Calculated properties

Compound  Symmetry  System  Theory  Remark  Surface energy per unit area [J/m^2]  measured
TiZrSr2O6  #87  (100) face, slab thickness = 8.4 Å  PBE  doubtful: it includes the strain energy of another functional's geometry  1.00  -
NiRu  #166  (11-20) face, slab thickness = 9.2 Å  PET-OMat-S (machine-learned potential)  -  2.46  -
TiZrO4  #119  (100) face, slab thickness = 7.8 Å  r2SCAN+D3(BJ)  -  0.94  -
rhombohedral Bi  R-3m  (10-11) surface, 11.3 Å film  PBE  -  0.27  Bi (phase not stated): mean surface energy 0.501 J/m² (509 to 518 K)
Pt2GeSi  #11  (010) face, slab thickness = 5.5 Å  PET-OMat-S (machine-learned potential)  -  1.16  -
MoTiN  #109  (110) face, slab thickness = 4.4 Å  PBE  doubtful: it includes the strain energy of another functional's geometry  2.70  -
VTiO4  #113  (100) face, slab thickness = 4.6 Å  PBEsol  -  0.82  -
MgScGaO4  R3m  (11-20) surface, 8.3 Å film  SevenNet-0 (machine-learned potential)  -  1.13  -
CoFeB2  #31  (100) face, slab thickness = 9.0 Å  PBE  doubtful: it includes the strain energy of another functional's geometry  3.10  -
CuP2  #14  (001) face, slab thickness = 10.3 Å  PBEsol  -  1.34  -
SiGeO4  #4  (100) face, slab thickness = 4.3 Å  PBE  doubtful: it includes the strain energy of another functional's geometry  0.49  -
ε-Ti2N  P42/mnm  (100) surface, 9.9 Å film  PBE  -  2.76  -
TiMoN2  P-3m1  (10-10) surface, 9.8 Å film  PET-OMat-S (machine-learned potential)  -  1.52  -
h-Al2Ti  -  (010) face, slab thickness = 18.2 Å  r2SCAN  doubtful: it includes the strain energy of another functional's geometry  1.71  -
Rb2S3  #36  (100) face, slab thickness = 15.1 Å  PBE  -  0.19  -
Cd2SiO4  #55  (010) face, slab thickness = 14.6 Å  MACE-MPA-0 (machine-learned potential)  -  1.12  -
Pb4SnTe5  R-3m  (11-20) surface, 4.5 Å film  PET-OMat-S (machine-learned potential)  -  0.15  -
body-centered tetragonal In  -  (101) face, slab thickness = 13.5 Å  PBEsol  -  0.42  In (I4/mmm): mean surface energy 0.674 J/m² (high temperature, near melting point)
MoSi2-type AlAu2  -  (001) face, slab thickness = 17.4 Å  LDA  doubtful: it includes the strain energy of another functional's geometry  1.71  -
AlMnY  #129  (100) face, slab thickness = 8.4 Å  PET-OMat-S (machine-learned potential)  -  1.30  -
Ta3Nb  Cmmm  (010) surface, 4.7 Å film  PET-OMAD-S (machine-learned potential)  -  2.45  -
HfTi2CN2  #139  (110) face, slab thickness = 4.4 Å  PBE  -  1.40  -
SnZnSb2  #122  (110) face, slab thickness = 6.7 Å  PBEsol  -  0.55  -
VTaC2  P4/mmm  (110) surface, 10.9 Å film  r2SCAN  -  1.55  -